According to HSE06 on r²SCAN geometries, an O atom (bonded to 1 In and 3 Zn; 3.28 Å from the defect) at an O vacancy holding one H (charge -1; as H on metal; the missing O was bonded to 3 In; nearest metals In at 1.6 Å, In at 1.9 Å, In at 2.1 Å, Zn at 3.0 Å and Zn at 3.3 Å) in amorphous InGaZnO4 of low density (4.75 g/cm³) (remark: such values missed their lab check; a learned potential made the glass; it may ionize in a larger cell; metals trap two of the electrons, and in HSE06 such forms are almost never as stable as charge +1) has a ¹⁷O NMR quadrupolar coupling parameter C_Q of 2.53 MHz.
At the LAK on r²SCAN geometries level, an O atom (bonded to 3 In and 1 Zn at 1.94 to 2.25 Å) in amorphous In-Ga-Zn-O (In:Ga:Zn = 1:3:2) (defect-free, quenched sample 3) (remark: such values missed their lab check; a learned potential made the glass) shows a ¹⁷O NMR quadrupolar coupling parameter C_Q of 1.79 MHz.
According to r²SCAN with semicore states, an O atom (bonded to 3 In and 1 Zn at 2.07 to 2.33 Å) in amorphous oxide of In and Zn in the atomic ratio 2:1 (defect-free, quenched sample 2) (remark: such values missed their lab check; a learned potential made the glass) has a ¹⁷O NMR quadrupolar coupling parameter C_Q of -2.57 MHz.
According to LAK on r²SCAN geometries, an O atom (bonded to 4 In; 2.54 Å from the defect) at an O vacancy (charge 0; the missing O was bonded to 4 In; nearest metals In at 1.6 Å, In at 1.8 Å, In at 2.2 Å, In at 2.5 Å and In at 3.6 Å) in amorphous In$_{2}$O$_{3}$ (a-In$_{2}$O$_{3}$) (remark: such values missed their lab check; a learned potential made the glass) has a ¹⁷O NMR quadrupolar coupling parameter C_Q of 2.29 MHz.
According to r²SCAN, an O atom (bonded to 1 In, 1 Ga and 1 Zn; to 1 In, 1 Ga and 2 Zn without the defect; 1.88 Å from the defect) at interstitial H (charge -1; as a hydroxyl; nearest metals In at 2.5 Å, In at 2.6 Å, In at 2.8 Å, Zn at 2.8 Å and Ga at 3.0 Å) in amorphous In-Ga-Zn-O (In:Ga:Zn = 1:1:2) (remark: such values missed their lab check; a learned potential made the glass; metals trap two of the electrons, and in HSE06 such forms are almost never as stable as charge +1; includes a lasting rearrangement of the glass) has a ¹⁷O NMR quadrupolar coupling parameter C_Q of 3.58 MHz and an EFG asymmetry parameter η of 0.25.
According to r²SCAN, an O atom (bonded to 3 In and 1 Ga; 2.52 Å from the defect) at interstitial H (charge +1; as a hydroxyl; nearest metals In at 2.5 Å, In at 2.7 Å, In at 2.7 Å, In at 2.7 Å and Zn at 2.7 Å) in amorphous In-Ga-Zn-O (In:Ga:Zn = 2:2:1) (remark: such values missed their lab check; a learned potential made the glass; includes a lasting rearrangement of the glass; the sign means little, as η is near 1) has a ¹⁷O NMR quadrupolar coupling parameter C_Q of 1.61 MHz and an EFG asymmetry parameter η of 0.96.
According to LAK on r²SCAN geometries, an O atom (bonded to 2 In, 1 Ga and 1 Zn; 2.93 Å from the defect) at an O vacancy (charge 0; the missing O was bonded to 1 In, 1 Ga and 1 Zn; nearest metals Ga at 1.6 Å, Zn at 1.8 Å, In at 2.0 Å, Zn at 3.4 Å and Ga at 3.5 Å) in amorphous In-Ga-Zn-O (In:Ga:Zn = 1:2:1) (remark: such values missed their lab check; a learned potential made the glass) has a ¹⁷O NMR quadrupolar coupling parameter C_Q of -2.50 MHz.
According to HSE06 on r²SCAN geometries, an O atom (bonded to 2 In and 1 Ga; 2.78 Å from the defect) at an O vacancy holding one H (charge -1; as H on metal; the missing O was bonded to 3 In; nearest metals In at 1.7 Å, In at 2.1 Å, In at 2.3 Å, Ga at 3.0 Å and Zn at 3.1 Å) in amorphous In-Ga-Zn oxide (In:Ga:Zn = 4:2:3) (remark: such values missed their lab check; a learned potential made the glass; it may ionize in a larger cell; metals trap two of the electrons, and in HSE06 such forms are almost never as stable as charge +1) has a ¹⁷O NMR quadrupolar coupling parameter C_Q of 5.05 MHz.
At the r²SCAN level, an O atom (bonded to 2 In and 1 Zn; 3.64 Å from the defect) at an O vacancy (charge +2; the missing O was bonded to 1 In, 1 Ga and 1 Zn; nearest metals In at 2.2 Å, Zn at 2.3 Å, Ga at 2.8 Å, Zn at 3.1 Å and Zn at 3.4 Å) in amorphous In-Ga-Zn-O (In:Ga:Zn = 1:1:4) (remark: such values missed their lab check; a learned potential made the glass) shows a ¹⁷O NMR quadrupolar coupling parameter C_Q of 4.91 MHz and an EFG asymmetry parameter η of 0.46.
According to r²SCAN, an O atom (bonded to 2 In and 1 Zn; 1.54 Å from the defect) at interstitial H (charge +1; as a hydroxyl; nearest metals Zn at 2.4 Å, Zn at 2.4 Å, In at 2.7 Å, In at 2.8 Å and In at 2.8 Å) in amorphous In-Ga-Zn-O (In:Ga:Zn = 2:1:3) (remark: such values missed their lab check; a learned potential made the glass) has a ¹⁷O NMR quadrupolar coupling parameter C_Q of 4.16 MHz and an EFG asymmetry parameter η of 0.67.